DFT results

r2SCAN+rVV10 run on monoclinic InTlCl6 (C2, monoclinic), (001) face finished: γ_surf = 0.1 J/m²
PBE run on orthorhombic Au2RbGe2 (Cmcm, orthorhombic), (001) face finished: γ_surf = 0.2 J/m²
PBE run on antiperovskite InLa3N, (111) face finished: γ_surf = 1.0 J/m²
r2SCAN run on fcc La (Fm-3m), (111) surface finished: γ_surf = 0.7 J/m²
r2SCAN run on ErPt2Si2 (I4/mmm), (001) surface finished: γ_surf = 1.6 J/m²
PBE run on tetragonal TiLiCs4O4 (I-4, tetragonal), (110) face finished: γ_surf = 0.0 J/m²
r2SCAN+rVV10 run on tetragonal AlAcN2 (P4/nmm, tetragonal), (001) face finished: γ_surf = 1.2 J/m²
r2SCAN run on rhombohedral Pt3P2 (R-3m, rhombohedral), (10-11) face finished: γ_surf = 0.6 J/m²
PBE run on gamma AlTi, (001) face finished: γ_surf = 2.1 J/m²
PBE run on cubic MgScLa2 (Fm-3m, cubic), (110) face finished: γ_surf = 0.8 J/m²
r2SCAN run on trigonal Ta6N2H (P-31m, trigonal), (10-10) face finished: γ_surf = 2.6 J/m²
r2SCAN+rVV10 run on orthorhombic CuYS2 (Pnma, orthorhombic), (011) face (remark: perhaps lowered by a distortion) finished: γ_surf = 0.7 J/m²
r2SCAN+rVV10 run on PdWS2 (P63mc), (10-11) surface (remark: perhaps lowered by a distortion) finished: γ_surf = 1.2 J/m²
r2SCAN run on triclinic PtSi51 (P1, triclinic), (11-1) face finished: γ_surf = 1.6 J/m²
r2SCAN run on rhombohedral HfMg2B4 (R-3m, rhombohedral), (0001) face finished: γ_surf = 1.1 J/m²
r2SCAN+rVV10 run on monoclinic Ac2C2Te (C2/m, monoclinic), (10-1) face finished: γ_surf = 0.8 J/m²
r2SCAN run on orthorhombic Sn2Al5Zr3 (Cmmm, orthorhombic), (010) face finished: γ_surf = 0.9 J/m²
r2SCAN run on tetragonal Au3Sc2 (I4/mmm, tetragonal), (110) face finished: γ_surf = 1.2 J/m²
r2SCAN+rVV10 run on cubic GaAuSrBa (F-43m, cubic), (111) face finished: γ_surf = 0.6 J/m²
PBE run on tetragonal Mn2B (I4/mcm, tetragonal), (211) face finished: γ_surf = 3.0 J/m²
r2SCAN+rVV10 run on monoclinic Hf3Al4S12 (C2/m, monoclinic), (11-2) face finished: γ_surf = 0.7 J/m²
r2SCAN run on hexagonal PdAcGe (P6_3/mmc, hexagonal), (0001) face finished: γ_surf = 1.3 J/m²
PBE run on Ti2Os (I4/mmm), (110) surface finished: γ_surf = 2.1 J/m²
r2SCAN+rVV10 run on cubic Pb3Ba (Pm-3m, cubic), (111) face finished: γ_surf = 0.5 J/m²
r2SCAN run on orthorhombic PtIrSi3 (Pnma, orthorhombic), (011) face finished: γ_surf = 1.5 J/m²
PBE run on orthorhombic BaSi2 (Cmmm, orthorhombic), (021) face finished: γ_surf = 0.3 J/m²
r2SCAN run on orthorhombic NiLuSi3 (Cmmm, orthorhombic), (111) face, nonmagnetic calculation finished: γ_surf = 1.6 J/m²
r2SCAN run on hexagonal MoTiN2 (P6_3/mmc, hexagonal), (10-12) face finished: γ_surf = 1.1 J/m²
r2SCAN run on DyPdAuSi2 (I-4m2), (112) surface finished: γ_surf = 1.3 J/m²
r2SCAN+rVV10 run on MnP-type PdGe (Pnma, orthorhombic), (101) face finished: γ_surf = 1.4 J/m²
r2SCAN+rVV10 run on orthorhombic ZrAsTe (Immm, orthorhombic), (011) face finished: γ_surf = 0.5 J/m²
r2SCAN run on rhombohedral BeEu2SiF2 (R3m, rhombohedral), (0001) face finished: γ_surf = 0.4 J/m²